Simulation summary

We ran r²SCAN ΔSCF on an O atom (neighbours Ga at 1.77 Å (which has 3 O), In at 2.18 Å (5 O), In at 2.21 Å (5 O); 2.66 Å from the defect) at an O vacancy (charge +2; the missing O was bonded to 1 In, 1 Ga and 2 Zn; nearest metals Ga at 2.4 Å, In at 2.5 Å, Zn at 2.5 Å, Zn at 2.8 Å and Ga at 3.2 Å) in InGaZnO4 in a low-density amorphous state at 5.53 g/cm³ (remark: not checked against measurements; a learned potential made the glass; without the cell's charged background, about 0.2 eV higher per unit of positive charge) and found that its O 1s XPS binding energy shift vs. the mean over O atoms in the defect-free film is 0.35 eV. We ran r²SCAN ΔSCF on r²SCAN+rVV10 geometries on a Sn atom (in C4H13N2OSn; bonded to O and 2 N, and to O of the surface) of the adsorbed product of the step O-Sn(NMe2)3* + H2O → O-Sn(NMe2)2(OH)* + HNMe2 (earlier: Sn(NMe2)4 binds at O-H and loses NMe2 as HNMe2) on (101)-oriented α-cristobalite SiO2 with a single-silanol surface concentration of 4.9 × 10¹⁴ cm⁻² (adsorbate coverage of 0.61 per nm²) (remark: not checked against measurements; the product may have lower forms) and found that its core-level Sn 3d5/2 binding-energy shift (relative to Sn bonded to 4 N in gaseous Sn(NMe2)4) is 1.33 eV, its initial-state part of the Sn 3d5/2 shift (relative to Sn bonded to 4 N in gaseous Sn(NMe2)4) is 1.63 eV and its final-state (screening) part of the Sn 3d5/2 shift (relative to Sn bonded to 4 N in gaseous Sn(NMe2)4) is -0.30 eV.